Calculated properties

| Formula | Space group | Case | Method | Remark | Specific surface energy [J m-2] |
|---|---|---|---|---|---|
| CaSc₂O₄(302) slab | Pnma | - | r²SCAN | - | 1.41 |
| ScWC₂(101̄4) slab | R3̄m | - | r²SCAN | - | 1.33 |
| BiInSe | Pnma | (201) surface | r2SCAN+rVV10 | - | 0.57 |
| Ba₈In₈O₁₉(001) slab | Cm | - | r²SCAN | may be polar | 1.03 |
| BiO₂(201̄) slab | C2/c | - | r²SCAN | - | 0.88 |
| Fe₈Ir(100) slab | I4/mmm | - | r²SCAN | - | 2.46 |
| Sr₆ZrO₈(210) slab | Fm3̄m | - | r²SCAN | - | 1.05 |
| CdZn₂S₃(010) slab | Imm2 | - | r²SCAN | - | 0.53 |
| TeSe₂(201̄) slab | C2 | - | r2SCAN+rVV10 | - | 0.28 |
| Bi₂MgO₆(110) slab | P4₂/mnm | - | r²SCAN | - | 1.05 |
| perovskite YVO₃(201) slab | Pnma | - | r²SCAN | may be polar | 1.60 |
| Be₂GeSiN₄(110) slab | Pc | - | r2SCAN+rVV10 | may be polar | 2.55 |
| CaNbO₄(100) slab | P2₁/c | - | r²SCAN | may be polar | 0.90 |
| MnGaAl(102) slab | Amm2 | - | r²SCAN | - | 1.42 |
| CaZn₂Sb₂(101̄3) slab | P3̄m1 | - | r2SCAN+rVV10 | - | 0.63 |
| NaNbO(P₂O₇) | P2₁/c | (001) slab | r²SCAN | - | 0.32 |
| Cu₂Al₂TeS₃(111̄) slab | C2 | - | r²SCAN | - | 0.49 |
| YRh₃Si₂(121) slab | Imma | - | r²SCAN | - | 1.99 |
| Ga5P3Te3 | Pmm2 | (132) surface | r²SCAN | - | 0.57 |
| AgMgGaSe₃(512̄) slab | Cm | - | r2SCAN+rVV10 | - | 0.52 |
| BeGa₂O₄(110) slab | Pnma | - | r2SCAN+U | - | 1.74 |
| RbSrNb₂O₆(101) slab | P4/mmm | - | r²SCAN | - | 1.18 |
| Zr₆AlO(022̄1) slab | R3̄ | - | r²SCAN | - | 1.80 |
| BaTh₃As₄(101̄3) slab | P6₃/mmc | - | r2SCAN+rVV10 | - | 1.27 |